DFT results

| formula | symmetry | system | functional | largest spin moment on one atom [μB] |
|---|---|---|---|---|
| MnRbCs2O4(100) surface | No. 44 | 12.5 Å thick | HISS | 1.709 |